F-covered monoclinic ZrO2(-111), 18.0 F atoms/nm², reaction Zr(HCOO)* + F* + HCOOH(g) → Zr(HCOO)2* + HF(g) at a top Zr atom (originally bonded to already come out onto the surface, 6.4 Å from its site, and has 6 F), surface: rebuilt, cell area: 1.33 nm²
functional: r2SCAN+rVV10
remark: not checked against measurements; includes a rearrangement of the surface; the surface has many rebuilt forms, and lower ones may exist; the surface is metastable, as it has a lower form
energy of reaction for ligand uptake: -0.36 eV

fluorinated α-phase Al2O3(0001) with 10.2 F per square nanometre, reaction Al* + PMe3(g) → Al(PMe3)* at a top Al atom (originally bonded to 3 F and 3 O), surface: rebuilt, cell area: 1.37 nm²
functional: rev-vdW-DF2//r2SCAN+rVV10
remark: not checked against measurements; a state may be metastable; the starting site has a lower form; the surface has many rebuilt forms, and lower ones may exist
energy of reaction for ligand uptake: -1.96 eV

(10-14) facet of CoCl2, reaction Co* + DME(g) → Co(DME)* (DME = 1,2-dimethoxyethane) at a top Co atom (originally bonded to 5 Cl), 1.49 nm² surface cell
functional: r2SCAN+rVV10
remark: not checked against measurements
energy of reaction for ligand uptake: -1.08 eV

(01-12) facet of InF3, reaction InBr2* + F* + SiBr4(g) → InBr3* + SiFBr3(g) at a top In atom (originally bonded to 6 F), 1.17 nm² surface cell
functional: r2SCAN+rVV10
remark: not checked against measurements; a state may be metastable
energy of reaction for ligand uptake: -0.52 eV

LiF(100), reaction Li* + NMe3(g) → Li(NMe3)* at a top Li atom (originally bonded to 5 F), 1.18 nm² cell
functional: rev-vdW-DF2//r2SCAN+rVV10
remark: not checked against measurements
energy of reaction for ligand uptake: -0.48 eV

(100) facet of HfF4, reaction Hf* + F* + SiBr4(g) → HfBr* + SiFBr3(g) at a top Hf atom (originally bonded to 6 F), 1.52 nm² surface cell
functional: HSE06-D3(BJ)//r2SCAN+rVV10
remark: not checked against measurements
energy of reaction for ligand uptake: -0.28 eV

beta-ZrF4 (100), reaction ZrBr3* + F* + SiBr4(g) → ZrBr4* + SiFBr3(g) at a top Zr atom (originally bonded to 6 F), 1.54 nm² surface cell
functional: rev-vdW-DF2//r2SCAN+rVV10
remark: not checked against measurements; a state may be metastable
energy of reaction for ligand uptake: 0.47 eV

amorphous-state ZrF4, reaction Zr(CH3)* + F* + CH4(g) → Zr(CH3)2* + HF(g) at a top Zr atom (originally bonded to 6 F), 1.39 nm² surface cell
functional: rev-vdW-DF2//r2SCAN+rVV10
remark: not checked against measurements; one site of one small amorphous model
energy of reaction for ligand uptake: 2.37 eV

bare a-HfO2 slab, reaction Hf(CH3COO)* + CH3COOH(g) → Hf(CH3COO)2* + H* (on O) at a top Hf atom (originally bonded to 5 O), 1.19 nm² surface cell
functional: RPBE//r2SCAN+rVV10
remark: not checked against measurements; a state may be metastable; one patch of a glass that a learned potential made
energy of reaction for ligand uptake: -0.58 eV

fluorinated wurtzite ZnO(10-10), with 11.9 F per nm², reaction Zn(dmae)* + F* + Hdmae(g) → Zn(dmae)2* + HF(g) (dmae = 2-dimethylaminoethoxide) at a top Zn atom (originally bonded to 4 F and 1 O), 1.34 nm² cell
functional: rev-vdW-DF2//r2SCAN+rVV10
remark: not checked against measurements; the surface is metastable, as it has a lower form
energy of reaction for ligand uptake: -0.19 eV

(001) facet of SnF4, reaction SnCl3* + F* + HCl(g) → SnCl4* + HF(g) at a top Sn atom (originally bonded to 6 F), 1.65 nm² surface cell
functional: r2SCAN+rVV10
remark: not checked against measurements; a state may be metastable
energy of reaction for ligand uptake: 0.37 eV

clean β-Ga2O3(010) surface, reaction Ga(acac)2* + Hacac(g) → Ga(acac)3* + H* (on O) at a top Ga atom (originally bonded to 3 O), 1.37 nm² surface cell
functional: ωB97M-V//r2SCAN+rVV10
remark: not checked against measurements; a state may be metastable; crowded by its periodic images; the surface is metastable, as it has a lower form
energy of reaction for ligand uptake: -2.37 eV

F-covered monoclinic ZrO2(-111), 18.0 F atoms/nm², reaction Zr* + F* + HBr(g) → ZrBr* + HF(g) at a top Zr atom (originally bonded to already come out onto the surface, 6.4 Å from its site, and has 6 F), surface: rebuilt, cell area: 1.33 nm²
functional: rev-vdW-DF2//r2SCAN+rVV10
remark: not checked against measurements; a state may be metastable; the surface has many rebuilt forms, and lower ones may exist; the surface is metastable, as it has a lower form
energy of reaction for ligand uptake: 0.26 eV

uncovered (110) surface of TiO2 in the rutile structure, reaction Ti(acac)2* + Hacac(g) → Ti(acac)3* + H* (on O) at a top Ti atom (originally bonded to 5 O), 1.15 nm² surface cell
functional: rev-vdW-DF2//r2SCAN+rVV10
remark: not checked against measurements; a state may be metastable; crowded by its periodic images; sensitive to the slab's thickness
energy of reaction for ligand uptake: -1.01 eV

GaN(0001), with three Cl for every four top Ga atoms, reaction Ga* + Cl* + Hacac(g) → Ga(acac)* + HCl(g) at a top Ga atom (originally bonded to 3 N and 2 Cl), 1.05 nm² surface cell
functional: RPBE//r2SCAN+rVV10
remark: not checked against measurements; the polar slab has an unscreened field
energy of reaction for ligand uptake: 1.36 eV

α-AlF3(01-12) with one added AlF3 unit, reaction Al* + F* + SiI4(g) → AlI* + SiFI3(g) at the added Al atom (originally bonded to 5 F), 1.92 nm² cell
functional: RPBE//r2SCAN+rVV10
remark: not checked against measurements
energy of reaction for ligand uptake: -0.01 eV

(10-14) facet of MnCl2, reaction Mn(acac)* + Cl* + Hacac(g) → Mn(acac)2* + HCl(g) at a top Mn atom (originally bonded to 5 Cl), 1.58 nm² surface cell
functional: RPBE//r2SCAN+rVV10
remark: not checked against measurements
energy of reaction for ligand uptake: 1.01 eV

amorphous AlOF, reaction Al(OCH3)* + F* + CH3OH(g) → Al(OCH3)2* + HF(g) at a top Al atom (originally bonded to 4 F and 2 O), in a rebuilt form of the surface, 1.39 nm² cell
functional: rev-vdW-DF2//r2SCAN+rVV10
remark: not checked against measurements; one site of one small amorphous model
energy of reaction for ligand uptake: -0.04 eV

(111) facet of CdF2, reaction Cd* + F* + HCl(g) → CdCl* + HF(g) at a top Cd atom (originally bonded to 7 F), 1.50 nm² surface cell
functional: rev-vdW-DF2//r2SCAN+rVV10
remark: not checked against measurements
energy of reaction for ligand uptake: -0.73 eV

MgO (100) surface, no adsorbates, reaction MgCl2* + PMe3(g) → MgCl2(PMe3)* at a top Mg atom (originally bonded to 5 O), 1.41 nm² surface cell
functional: rev-vdW-DF2//r2SCAN+rVV10
remark: not checked against measurements; a state may be metastable
energy of reaction for ligand uptake: -0.74 eV

GaF3(01-12) slab with one more GaF3 unit, reaction Ga(CH3)* + F* + Al(CH3)3(g) → Ga(CH3)2* + AlF(CH3)2(g) at the added Ga atom (originally bonded to 6 F), 2.01 nm² surface cell
functional: rev-vdW-DF2//r2SCAN+rVV10
remark: not checked against measurements; a state may be metastable
energy of reaction for ligand uptake: -1.13 eV

(10-14) facet of MgCl2, reaction Mg* + Cl* + H2O(g) → Mg(OH)* + HCl(g) at a top Mg atom (originally bonded to 5 Cl), 1.56 nm² surface cell
functional: HSE06-D3(BJ)//r2SCAN+rVV10
remark: not checked against measurements
energy of reaction for ligand uptake: 0.13 eV

uncovered (110) surface of SnO2 in the rutile structure, reaction Sn* + Hacac(g) → Sn(acac)* + H* (on O) at a top Sn atom (originally bonded to 5 O), 1.29 nm² surface cell
functional: HSE06-D3(BJ)//r2SCAN+rVV10
remark: not checked against measurements; sensitive to the slab's thickness
energy of reaction for ligand uptake: -3.16 eV

fluorinated (111) surface of cubic bixbyite In2O3, 3.4 F atoms/nm², reaction InI* + F* + HI(g) → InI2* + HF(g) at a top In atom (originally bonded to 3 O and 3 F), 1.78 nm² surface cell
functional: rev-vdW-DF2//r2SCAN+rVV10
remark: not checked against measurements; a state may be metastable
energy of reaction for ligand uptake: -0.37 eV

CoO (100) surface, no adsorbates, reaction Co* + Hacac(g) → Co(acac)* + H* (on O) at a top Co atom (originally bonded to 5 O), 1.42 nm² surface cell
functional: r2SCAN+rVV10
remark: not checked against measurements
energy of reaction for ligand uptake: -1.53 eV

amorphous SiO2 surface with an F coverage of 4.1 nm⁻², reaction Si* + F* + Al(CH3)3(g) → Si(CH3)* + AlF(CH3)2(g) at a top Si atom (originally bonded to 3 O and 1 F), 1.45 nm² surface cell
functional: RPBE//r2SCAN+rVV10
remark: not checked against measurements; one patch of a glass that a learned potential made
energy of reaction for ligand uptake: -0.71 eV

AlN(0001), with three F for every four top Al atoms, reaction Al* + F* + HCl(g) → AlCl* + HF(g) at a top Al atom (originally bonded to 3 N and 3 F), 1.33 nm² surface cell
functional: r2SCAN+rVV10
remark: not checked against measurements; the polar slab has an unscreened field
energy of reaction for ligand uptake: -0.02 eV

ScF3(100) at its fivefold site, reaction Sc(NMe2)* + F* + Ga(NMe2)3(g) → Sc(NMe2)2* + GaF(NMe2)2(g) at a top Sc atom (originally bonded to 5 F), 1.62 nm² surface cell
functional: RPBE//r2SCAN+rVV10
remark: not checked against measurements; a state may be metastable
energy of reaction for ligand uptake: 1.47 eV

bare (111) facet of bixbyite-structured Y2O3, reaction Y* + HCOOH(g) → Y(HCOO)* + H* (on O) at a top Y atom (originally bonded to 5 O), 1.94 nm² surface cell
functional: ωB97M-V//r2SCAN+rVV10
remark: not checked against measurements; a state may be metastable
energy of reaction for ligand uptake: -2.86 eV

(10-14) facet of NiCl2, reaction Ni(N2H4)* + N2H4(g) → Ni(N2H4)2* at a top Ni atom (originally bonded to 5 Cl), 1.44 nm² surface cell
functional: rev-vdW-DF2//r2SCAN+rVV10
remark: not checked against measurements
energy of reaction for ligand uptake: -1.54 eV